Calculated properties

compound, system, theory, remark, "q(E_F = E_VBM), 4H-SiC [e]", stable defect charge in the n-type limit (E_F = E_CBM) of 4H-SiC [e]
an O vacancy with added NH near the interface of SiO2 on the polar faces of 4H-SiC, "0.7 Å into the amorphous SiO2 from interface 2, the C face, (000-1), of 4H-SiC against SiO2", r2SCAN, one site in one model; shallow levels aren't counted, 1, 0.00